DFT results

At the transition-state theory on optB88-vdW//r2SCAN+rVV10 (no better than guessing on published processes) level, the initial uptake of tris(tert-butoxy)(hydroxy)silane with no inhibitor on pair of bare Cu(111) and, as its reference, amorphous SiO2 with 4.1 OH/nm² (precursor pressure of 10 Pa) (remark: r2SCAN+rVV10 missed its lab check on sticking probabilities; first steps on ideal surfaces, not a film's selectivity; one patch of a glass that a learned potential made; the slab has a lower form; this approach missed its lab check on selectivity) shows a log10 of the relative uptake rate on Cu(111) versus SiO2 at 150 °C of -1.5.